Simulation summary

With G0W0@r2SCAN, we obtain for BaMg2Ge2 (space group I4/mmm) a G0W0/r2SCAN relative band narrowing at EF of -2 %, a width of the occupied bands in r²SCAN-based single-shot GW of 4.62 eV and a G_0W_0(r²SCAN) QP spectral weight Z at the Fermi energy of 0.704.